Simulation summary

With r²SCAN+D3(BJ)+SOC, we obtain for La3Ga6SiGe5 (R3) (remark: doubtful: it includes the strain energy of another functional's geometry) an alloy formation enthalpy from the P-3m1 parent compounds LaGa2Ge2 and LaGa2Si2 of -0.376 meV per atom. Calculations on La3Ga6Si5Ge (R3) with r²SCAN+D3(BJ)+SOC (remark: doubtful: it includes the strain energy of another functional's geometry) yield an alloy formation enthalpy from the P-3m1 parent compounds LaGa2Ge2 and LaGa2Si2 of -0.339 meV per atom.